We ran LDA (VWN) on CuPt₅Zn₂ (#139) (on the lattice of Mg2Pt5Cu) (remark: doubtful) and found that its DOS within ~0.2 eV of EF is 0.614 states/eV per atom.
We ran GGA-PBEsol on YZn2Ge (P4/mmm) and found that its DOS within ~0.2 eV of EF is 0.287 states/eV per atom, its average Fermi velocity is 8.882 10⁵ m/s, its GH is 53.67 GPa, its Hill Young's modulus EH is 131.8 GPa, its elastic constant C11 is 151.8 GPa and its elastic constant C12 is 65.90 GPa.
We ran HISS on Ga₂ZnMgSr (#119) (+0.75% biaxial strain in the (110) plane) and found that its DOS within ~0.2 eV of EF is 0.387 states/eV per atom, its energy difference ΔE with respect to the unstrained lattice is 0.928 meV atom⁻¹ and its average in-plane normal stress (+ tensile, − compressive) is 0.742 GPa.
When CdPt₂Sc (#119) (on the lattice of ScPt2In) is calculated with AM05, the DOS within ~0.2 eV of EF is 0.381 states/eV per atom and the average Fermi velocity is 5.475 10⁵ m/s.
We ran WC on Zr₃Y (#123) and found that its DOS within ~0.2 eV of EF is 1.476 states/eV per atom and its average Fermi velocity is 2.571 10⁵ m/s.
When SnRh₃ (#139) is calculated with HSE, the DOS within ~0.2 eV of EF is 0.773 states/eV per atom and the average Fermi velocity is 3.374 10⁵ m/s.
When Cu₄NiAl (#123) is calculated with r²SCAN, the DOS within ~0.2 eV of EF is 0.411 states/eV per atom, the isotropically averaged Drude plasma energy is 6.224 eV, the ab-plane unscreened plasma frequency is 6.008 eV, the Drude plasma energy ħω_p along the c axis is 6.635 eV, the (ρλ)_avg over directions is 8.663 10⁻¹⁶ Ω m² and the (ρλ)_ab is 8.894 10⁻¹⁶ Ω m².
We ran BEEF-vdW on CuIrWNb (#25) and found that its DOS within ~0.2 eV of EF is 0.656 states/eV per atom and its average Fermi velocity is 4.098 10⁵ m/s.
When TaSi (#62) (-0.5% uniaxial strain along [001]) is calculated with GGA-PBEsol, the DOS within ~0.2 eV of EF is 0.529 states/eV per atom, the energy difference ΔE with respect to the unstrained lattice is 0.424 meV atom⁻¹ and the longitudinal stress in uniaxial tension (+) or compression (−) is -1.758 GPa.
We ran OFR2 on AlCo₃Hf₂ (#65) and found that its DOS within ~0.2 eV of EF is 0.353 states/eV per atom, its electron spin polarization in an energy window around EF is 85.30 % and its maximum local spin moment is 0.968 μB.
We ran r²SCAN+SOC on Sn₂InPtBa (#44) and found that its DOS within ~0.2 eV of EF is 0.394 states/eV per atom.
We ran r²SCAN on Al₂Pt₆B (#225) and found that its DOS within ~0.2 eV of EF is 0.440 states/eV per atom.
When Ti5Ir (Cmmm) is calculated with GGA-PBEsol, the DOS within ~0.2 eV of EF is 1.357 states/eV per atom, the GH is 53.76 GPa, the Hill Young's modulus EH is 143.7 GPa, the Poisson's ratio (Voigt–Reuss–Hill average) is 0.337, the longitudinal wave velocity of the polycrystalline aggregate is 5.359 km/s and the polycrystalline transverse sound velocity is 2.658 km/s.
When Al₄CuNi₂ (#139) is calculated with r²SCAN+rVV10, the DOS within ~0.2 eV of EF is 0.321 states/eV per atom.
When Al₂GaIr (#63) is calculated with GGA-PBEsol, the DOS within ~0.2 eV of EF is 0.264 states/eV per atom, the GH is 73.83 GPa, the Hill Young's modulus EH is 188.2 GPa, the Poisson's ratio (Voigt–Reuss–Hill average) is 0.275, the longitudinal wave velocity of the polycrystalline aggregate is 5.240 km/s and the polycrystalline transverse sound velocity is 2.921 km/s.
We ran r²SCAN on AgIr₂In₃ (#123) (on the lattice of Cd3Ir2Ag) and found that its DOS within ~0.2 eV of EF is 0.512 states/eV per atom.